{"formula": "gas-phase reaction SeH(NMe2) → Se + HNMe2", "xc": "PBE0-D3(BJ)", "remark": "not checked against measurements; the products need a change of spin", "activation enthalpy at 298 K (one step) [kJ/mol]": 133.5, "activation entropy at 298 K and 1 bar (one step) [J/(mol K)]": -3}
{"formula": "the gas-phase reaction Si(NHiPr)(NMe2)3 → SiH(NMe2)3 + HN=CMe2", "xc": "PBE0-D3(BJ)", "remark": "not checked against measurements", "activation enthalpy at 298 K (one step) [kJ/mol]": 294.8, "activation entropy at 298 K and 1 bar (one step) [J/(mol K)]": -15}
{"formula": "metathesis reaction MoO₂Br₂ + Al(CH₃)₃ → MoO₂(CH₃)Br + Al(CH₃)₂Br in the gas phase", "xc": "ωB97M-V//ωB97X-D3(BJ)", "remark": "not checked against measurements", "activation enthalpy at 298 K (from separated reactants, singlet path) [kJ/mol]": -33.2}
{"formula": "metathesis reaction WF₆ + Al(CH₃)₃ → W(CH₃)F₅ + Al(CH₃)₂F in the gas phase", "xc": "PW6B95-D3(BJ)//ωB97X-D3(BJ)", "remark": "not checked against measurements", "activation enthalpy at 298 K (from separated reactants, singlet path) [kJ/mol]": 12.3}